ZrCo2Si2 [I4/mmm] | r2SCAN | B<sub>0</sub>: 200 GPa